Computed values

According to dielectric-dependent r2SCAN hybrid on r2SCAN geometries, As substituting for Si at an undissociated screw dislocation in cubic Si (#227) (Burgers vector 1/2⟨110⟩, line along ⟨110⟩, core structure: glide set, reconstructed with a double period, one defect per 15.4 Å of line) (remark: the same calculation in r2SCAN missed its lab check) has a binding energy to the dislocation (positive if they attract, charge +1) of 0.09 eV.